Relaxed structures from a DFT study of W at the coincidence interface of Ir(111) with N-terminated TiN(111)

They can include metastable forms and reference structures, such as a clean host or a free molecule. Learned potentials proposed many of the starting structures, and made any amorphous part.

A slab (Ir93N52Ti39W, net moment 1 μB), relaxed in r2SCAN with the first 42 atoms held:
185
Lattice="10.8748 0 0 -5.4374 9.4178 0 0 0 32.82" pbc="T T F"
Ti 7.55 0.943 12.436
Ti 2.505 2.425 12.401
Ti 5.468 3.04 12.425
Ti 3.389 5.272 12.439
Ti 1.255 7.512 12.445
Ti 4.16 8.182 12.442
Ti -3.866 8.955 12.449
Ti 4.538 0.226 12.466
Ti -0.409 1.743 12.467
Ti 8.428 3.881 12.514
Ti 0.479 4.67 12.451
Ti 6.262 5.952 12.511
Ti -1.74 6.808 12.533
N 2.851 0.74 13.329
N 0.884 2.955 13.33
N 3.794 3.553 13.324
N 10.812 0.065 13.394
N 5.825 1.366 13.387
N 6.695 4.219 13.409
N -1.159 5.136 13.415
N 1.765 5.807 13.392
N 4.616 6.474 13.442
N -3.465 7.292 13.416
N -0.461 7.974 13.44
N 8.801 2.199 13.454
N 2.506 8.688 13.609
Ir -0.15 0.739 15.307
Ir 2.589 0.84 15.314
Ir 7.947 0.832 15.347
Ir 5.299 0.951 15.302
Ir -1.645 3.09 15.284
Ir 1.109 3.146 15.314
Ir 3.842 3.274 15.309
Ir 6.533 3.368 15.304
Ir -0.319 5.431 15.304
Ir 2.393 5.567 15.305
Ir 5.172 5.687 15.282
Ir -4.112 7.881 15.308
Ir -1.414 7.909 15.284
Ir 1.184 7.924 15.351
Ir 3.858 7.929 15.352
Ir -2.922 5.562 15.462
W 6.28 6.034 5.502
N 6.676 4.439 6.331
N 4.7 6.494 6.326
N -3.419 7.173 6.338
N 2.924 0.69 6.484
N 5.869 1.461 6.48
N 8.757 2.192 6.492
N 0.831 2.901 6.474
N 3.782 3.632 6.532
N -1.275 5.082 6.55
N 1.697 5.81 6.486
N -0.443 7.964 6.489
N 2.518 8.673 6.481
N 5.436 9.4 6.539
Ti 4.181 1.896 7.242
Ti 2.068 4.104 7.25
Ti 0.838 9.168 7.24
Ti 9.164 0.503 7.256
Ti 1.268 1.232 7.252
Ti 7.097 2.628 7.305
Ti -0.833 3.357 7.268
Ti 0.032 6.288 7.264
Ti 2.908 7.015 7.301
Ti -2.061 8.462 7.311
Ti 4.905 4.717 7.542
Ti 5.815 7.895 7.543
Ti -2.77 5.508 7.561
N 4.593 0.236 8.718
N 7.533 0.963 8.723
N 5.454 3.13 8.734
N 3.358 5.32 8.733
N 1.251 7.483 8.723
N 4.177 8.201 8.737
N -3.767 8.918 8.745
N -0.426 1.71 8.759
N 2.494 2.398 8.751
N 8.357 3.87 8.757
N 0.431 4.59 8.765
N 6.279 6.027 8.818
N -1.682 6.766 8.758
Ti 10.829 0.043 9.933
Ti 2.879 0.684 9.886
Ti 5.812 1.421 9.877
Ti 8.754 2.211 9.925
Ti 0.821 2.913 9.886
Ti 3.766 3.598 9.907
Ti 1.752 5.785 9.899
Ti -0.395 7.91 9.911
Ti 2.537 8.711 9.898
Ti 6.696 4.358 9.985
Ti -1.228 5.082 9.965
Ti 4.636 6.524 9.98
Ti -3.381 7.218 9.997
N 9.178 0.49 11.141
N 1.242 1.222 11.093
N 4.182 1.894 11.082
N 7.111 2.623 11.117
N -0.833 3.379 11.126
N 2.091 4.106 11.089
N 5.018 4.811 11.126
N 0.03 6.299 11.133
N 2.927 7.016 11.129
N 5.832 7.738 11.145
N -2.092 8.447 11.11
N 0.845 9.164 11.114
N -2.919 5.55 11.178
Ir 1.195 0.067 17.504
Ir 3.902 0.079 17.517
Ir 6.591 0.083 17.528
Ir 9.326 0.064 17.526
Ir -0.204 2.394 17.504
Ir 2.516 2.42 17.494
Ir 7.919 2.41 17.496
Ir 5.213 2.456 17.502
Ir -1.57 4.728 17.541
Ir 1.135 4.745 17.503
Ir 3.849 4.79 17.51
Ir 6.552 4.806 17.538
Ir -2.875 7.149 17.545
Ir -0.174 7.114 17.513
Ir 2.507 7.118 17.531
Ir 5.238 7.162 17.498
Ir 1.156 1.636 19.725
Ir 3.873 1.646 19.741
Ir 6.591 1.645 19.716
Ir 9.309 1.632 19.722
Ir -0.21 3.986 19.728
Ir 2.51 3.987 19.735
Ir 5.235 3.996 19.744
Ir 7.949 3.988 19.731
Ir -1.568 6.342 19.748
Ir 1.158 6.337 19.734
Ir 3.871 6.35 19.733
Ir 6.588 6.345 19.731
Ir -2.92 8.693 19.74
Ir -0.189 8.707 19.741
Ir 2.519 8.698 19.721
Ir 5.239 8.699 19.714
Ir -0.209 0.852 21.95
Ir -4.277 7.92 21.947
Ir 2.512 0.859 21.962
Ir 5.243 0.851 21.958
Ir 7.955 0.851 21.953
Ir -1.569 3.202 21.956
Ir 1.163 3.204 21.955
Ir 3.874 3.199 21.971
Ir 6.58 3.21 21.953
Ir -0.2 5.548 21.962
Ir -2.922 5.559 21.961
Ir 2.514 5.567 21.966
Ir 5.236 5.562 21.972
Ir -1.563 7.91 21.976
Ir 1.165 7.919 21.963
Ir 3.879 7.907 21.953
Ir 1.133 0.064 24.147
Ir 3.892 0.068 24.145
Ir 1.175 4.783 24.147
Ir -2.926 7.129 24.138
Ir -0.191 7.139 24.143
Ir 6.609 0.076 24.161
Ir 9.313 0.071 24.175
Ir -0.237 2.403 24.188
Ir 2.531 2.429 24.159
Ir 7.953 2.419 24.179
Ir 5.229 2.464 24.197
Ir -1.579 4.756 24.152
Ir 3.88 4.779 24.199
Ir 6.541 4.771 24.197
Ir 2.551 7.106 24.193
Ir 5.207 7.091 24.191
Ir 1.175 1.599 26.299
Ir 3.845 1.603 26.305
Ir 6.618 1.666 26.286
Ir 2.386 3.915 26.294
Ir -0.227 4.026 26.299
Ir 7.924 3.957 26.289
Ir -1.549 6.343 26.324
Ir 1.113 6.335 26.303
Ir 6.708 6.414 26.292
Ir -2.915 8.709 26.327
Ir -0.167 8.717 26.328
Ir 2.555 8.704 26.285
Ir 5.192 8.692 26.289
